Calculated properties

1. rhombohedral BiTaNa2O6 [R3]: DFT-r2SCAN lowest zone-center optical phonon frequency (negative if imaginary) 61.31 1/cm
2. rhombohedral Ag3Na3SbAs [R3m]: RS-DDH+SOC theoretical bandgap energy 0.5 eV
3. CeCuOTe [P4/nmm]: DFT-HSE06 (remark: doubtful) theoretical bandgap energy 2.1 eV
4. Sr2TiRuO6 [I4/m], at 10 GPa: DFT-HSE06 theoretical bandgap energy 0.0 eV